DFT results

Q: What does r²SCAN give for GdTiGe in P4/nmm?
A: The ΔH_f is -0.80 eV per atom.

Q: What does r²SCAN give for AgZnSn in I4/mmm?
A: The ΔH_f is 0.07 eV per atom.

Q: What does r²SCAN+rVV10 give for Na2HfTe3 in C2/m?
A: The hole effective mass at 2 degrees from the crystallographic a direction is 0.24 m₀, the m_h* (∥ b) is 0.51 m₀ and the hole effective mass at 2° from the normal to the ab plane is 2.9 m₀.

Task: estimate the r²SCAN+rVV10 result for BaSbI in Cmcm.
Answer: DOS at the Fermi level 0.13 per eV per atom

Q: What does r²SCAN+U give for Cr₃O₅ (chromium oxide) in C2/c?
A: The shear modulus is 115 GPa, the Young's modulus of elasticity is 293 GPa, the Poisson ratio (ν) is 0.27, the volumetric mass density is 4.96 g/cc, the bulk modulus under hydrostatic loading is 212 GPa and the universal elastic anisotropy index is 0.42.

Task: estimate the r²SCAN result for La2Cu2Al3 in C2/m.
Answer: reflectance (λ = 450 nm) 59 %, reflectance (λ = 550 nm) 59 %, reflectance (λ = 633 nm) 57 % and reflectance (λ = 650 nm) 56 %

Q: What does HSE give for MnAlCr₂Se₆ (manganese aluminum chromium selenide) in R3?
A: The computed band gap E_g is 0.00 eV.

Q: What does r²SCAN+rVV10 give for Pb₄Po₃I₂ in C2/m?
A: The NN Pb–Po separation is 3.18 Å and the NN Pb–I separation is 3.28 Å.

Task: estimate the r²SCAN result for Ni4Pd2Pt3 in C2/m.
Answer: ΔH_f -0.04 eV per atom

Q: What does r²SCAN+rVV10 give for C₁₄H₁₃BrF₄N₂O in P1̄?
A: The ΔH_f is -0.34 eV per atom.

Task: estimate the r²SCAN result for W₅Si₃ (pentatungsten trisilicide) in I4/mcm.
Answer: average partial charge on tungsten by Bader partitioning 0.30 e and average partial charge on silicon by Bader partitioning -0.50 e

Q: What does r²SCAN give for the Ba-Sr-In compound Ba₈Sr₂In in P1̄?
A: The magnetization M is 0.00 μ_B/atom.